First-principles data

PBEsol+DMFT run on TiAgZnIn (P4mm) finished: maximum PM-phase persistent d-shell moment = 0.453 μB, largest equal-time local magnetic moment of any d shell = 1.741 μB, quasi-particle mass in units of the bare band mass = 1.377
PBEsol+DMFT run on MoMn₂B₄ (Immm), (100) facet, film thickness 6.0 Å finished: maximum PM-phase persistent d-shell moment = 2.817 μB, largest equal-time local magnetic moment of any d shell = 3.135 μB
PBEsol+DMFT run on LaNiCuSi₂, (100) slab, ~8 Å thick, indexed on the ordered crystal's axes finished: maximum PM-phase persistent d-shell moment = 0.055 μB, largest equal-time local magnetic moment of any d shell = 0.993 μB, quasi-particle mass in units of the bare band mass = 1.054
PBEsol+DMFT run on SrFe₂OS₂ (Pmmn), gallium-for-iron substitution, x_Ga = 25% (remark: not the ground state) finished: maximum PM-phase persistent d-shell moment = 3.286 μB, largest equal-time local magnetic moment of any d shell = 3.374 μB
PBEsol+DMFT run on Hf5ZrVN7 (R3m) (remark: not the ground state) finished: maximum PM-phase persistent d-shell moment = 1.874 μB, largest equal-time local magnetic moment of any d shell = 2.393 μB
PBEsol+DMFT run on MgZr₃Ir₂NiGa₂ (Amm2) finished: maximum PM-phase persistent d-shell moment = 0.035 μB, largest equal-time local magnetic moment of any d shell = 0.964 μB, quasi-particle mass in units of the bare band mass = 1.028
PBEsol+DMFT run on MoSi2-type Au₂Al, molybdenum-for-aluminum substitution, 1 out of 9 finished: maximum PM-phase persistent d-shell moment = 0.842 μB, largest equal-time local magnetic moment of any d shell = 1.994 μB
PBEsol+DMFT run on LiNbO2 (P63/mmc), Co substituting for Li, 1 in 8 finished: maximum PM-phase persistent d-shell moment = 1.916 μB, largest equal-time local magnetic moment of any d shell = 1.952 μB
PBEsol+DMFT run on Ti₂Mn₂Ir₂GaSi (P-4m2), aluminum-for-silicon substitution, 1 out of 4 finished: maximum PM-phase persistent d-shell moment = 0.746 μB, largest equal-time local magnetic moment of any d shell = 1.971 μB
PBEsol+DMFT run on Ta₆Nb (C2/m), (100) facet, film thickness 5.1 Å finished: maximum PM-phase persistent d-shell moment = 0.064 μB, largest equal-time local magnetic moment of any d shell = 1.704 μB, quasi-particle mass in units of the bare band mass = 1.005
PBEsol+DMFT run on CaRu2SiP (Fmm2) finished: maximum PM-phase persistent d-shell moment = 0.074 μB, largest equal-time local magnetic moment of any d shell = 1.404 μB, quasi-particle mass in units of the bare band mass = 1.090
PBEsol+DMFT run on CrIr₃ (Pm-3m) finished: maximum PM-phase persistent d-shell moment = 1.102 μB, largest equal-time local magnetic moment of any d shell = 2.309 μB
PBEsol+DMFT run on Co₂AlSi₂ (P-3m1) finished: maximum PM-phase persistent d-shell moment = 0.000 μB, largest equal-time local magnetic moment of any d shell = 1.284 μB
PBEsol+DMFT run on Heusler NbCo2Al (Fm-3m), Sc substituting for Nb, 1 in 8 finished: maximum PM-phase persistent d-shell moment = 0.593 μB, largest equal-time local magnetic moment of any d shell = 1.709 μB
PBEsol+DMFT run on LaMn₄Al₈ (I4/mmm), neutral native lanthanum interstitial, 26-site supercell (remark: not the ground state) finished: maximum PM-phase persistent d-shell moment = 1.914 μB, largest equal-time local magnetic moment of any d shell = 2.620 μB
PBEsol+DMFT run on HfMnIr₂Co₂Al₂ (P-4m2) finished: maximum PM-phase persistent d-shell moment = 3.503 μB, largest equal-time local magnetic moment of any d shell = 3.675 μB
PBEsol+DMFT run on manganese aluminate spinel (remark: not the ground state) finished: maximum PM-phase persistent d-shell moment = 4.824 μB, largest equal-time local magnetic moment of any d shell = 4.842 μB
PBEsol+DMFT run on Cr₂FeGaN (P4/mmm), neutral iron vacancy, 30-site supercell finished: maximum PM-phase persistent d-shell moment = 2.596 μB, largest equal-time local magnetic moment of any d shell = 3.107 μB
PBEsol+DMFT run on CuPtF6 (P-31c) finished: maximum PM-phase persistent d-shell moment = 0.950 μB, largest equal-time local magnetic moment of any d shell = 0.984 μB
PBEsol+DMFT run on VNi₁₄Si (P4/mmm), neutral nickel vacancy (site 2 of 5), 32-site supercell finished: maximum PM-phase persistent d-shell moment = 0.336 μB, largest equal-time local magnetic moment of any d shell = 1.897 μB
PBEsol+DMFT run on ε-iron carbide finished: maximum PM-phase persistent d-shell moment = 1.299 μB, largest equal-time local magnetic moment of any d shell = 2.137 μB
PBEsol+DMFT run on CdMnBr4 (R-3m), neutral Br vacancy (next to 3 Cd), 24-atom cell finished: maximum PM-phase persistent d-shell moment = 4.878 μB, largest equal-time local magnetic moment of any d shell = 4.890 μB
PBEsol+DMFT run on Li₂NiCuO₄ (P2/m) finished: maximum PM-phase persistent d-shell moment = 0.367 μB, largest equal-time local magnetic moment of any d shell = 1.211 μB
PBEsol+DMFT run on Zr₂VS₄Te₂ (Cm) finished: maximum PM-phase persistent d-shell moment = 1.474 μB, largest equal-time local magnetic moment of any d shell = 2.165 μB